DFT results

[DFT-r2SCAN] monoclinic Sn₂Nb₂O₇ (space group C2/m, monoclinic): depth of the electron polaron state below the conduction band minimum = 0.96 eV, self-trapping energy of the electron polaron = 0.34 eV, electron self-trapping energy at a metal or metalloid site = 0.34 eV
[DFT-r2SCAN] trigonal Sr₅Ta₄O₁₅ (space group P3̄m1, trigonal): depth of the electron polaron state below the conduction band minimum = 0.98 eV, self-trapping energy of the electron polaron = 0.33 eV, electron self-trapping energy at a metal or metalloid site = 0.33 eV
[DFT-r2SCAN] monoclinic KNbO₂ (space group Cm, monoclinic): depth of the electron polaron state below the conduction band minimum = 0.74 eV, self-trapping energy of the electron polaron = 0.32 eV
[DFT-r2SCAN] NASICON NaTi₂(PO₄)₃: depth of the electron polaron state below the conduction band minimum = 1.64 eV, self-trapping energy of the electron polaron = 0.74 eV
[DFT-r2SCAN] monoclinic Ag₆Re₂O₈TeSe (space group P2₁, monoclinic): depth of the electron polaron state below the conduction band minimum = 0.90 eV, self-trapping energy of the electron polaron = 0.20 eV
[DFT-r2SCAN] orthorhombic Li₂CaTiO₄ (space group Pmn2₁, orthorhombic): depth of the electron polaron state below the conduction band minimum = 2.52 eV, self-trapping energy of the electron polaron = 1.20 eV, E_CBM − E_level for an electron self-trapped on titanium = 2.52 eV
[DFT-r2SCAN] orthorhombic GaSnTaO₆ (space group Pbcn, orthorhombic): depth of the electron polaron state below the conduction band minimum = 0.53 eV, self-trapping energy of the electron polaron = 0.12 eV
[DFT-r2SCAN] monoclinic MgSi₁₆O₃₂ (space group P2/m, monoclinic): depth of the electron polaron state below the conduction band minimum = 0.81 eV, self-trapping energy of the electron polaron = 0.19 eV, E_CBM − E_level for an electron self-trapped on magnesium = 0.81 eV
[DFT-r2SCAN] CsAlW2O8 (space group R-3m): depth of the electron polaron state below the conduction band minimum = 2.97 eV, self-trapping energy of the electron polaron = 1.21 eV, E_CBM − E_level for an electron self-trapped on tungsten = 2.97 eV
[DFT-r2SCAN] triclinic SrY₄Si₃O₁₃ (space group P1, triclinic): depth of the electron polaron state below the conduction band minimum = 2.31 eV, self-trapping energy of the electron polaron = 0.59 eV, E_CBM − E_level for an electron self-trapped on yttrium = 2.31 eV
[DFT-r2SCAN] scheelite-type LuVO4 (space group I41/a): depth of the electron polaron state below the conduction band minimum = 1.23 eV, self-trapping energy of the electron polaron = 0.45 eV
[DFT-r2SCAN] cubic Rb₃Bi₂(PO₄)₃ (space group Ia3̄d, cubic): depth of the electron polaron state below the conduction band minimum = 2.06 eV, self-trapping energy of the electron polaron = 0.82 eV, electron self-trapping energy at a metal or metalloid site = 0.82 eV